DFT results

The band of the Hf-O stretch of OH bonded to Hf (mixed with the bend of OH bonded to Hf; the 3rd highest in wavenumber of 3 such; 2 modes per cell) at the reacting site before the step Hf-O-H* + GaMe3 → Hf-O-GaMe2* + CH4 (earlier: HfCl4 binds at O-H and loses Cl as HCl, then H2O replaces the grafted group's Cl with OH, releasing HCl (three times)) on hydroxylated (101) face of α-cristobalite SiO₂ with 4.9 OH nm⁻² present as single silanols (1.6 nm² cell) was studied in rev-vdW-DF2 (remark: such values missed their lab check in r2SCAN+rVV10), where its harmonic wavenumber (intensity-weighted mean) equals 531 cm-1.
Within r²SCAN+rVV10, the band of the Si-N stretch of NH2 bonded to Si (one mode per cell) at the reacting site after the step N-H* + N-HfCl3* → (N)2HfCl2* + HCl (earlier: HfCl4 binds at N-H and loses Cl as HCl) on (0001) face of beta-Si₃N₄ carrying 6.0 NH₂ sites and 6.0 NH sites per nm² (1.5 nm² cell) (remark: such values missed their lab check in r2SCAN+rVV10; the product may have lower forms) is found to have a harmonic wavenumber of 904 cm-1 and a harmonic wavenumber with D in place of H of 848 cm-1.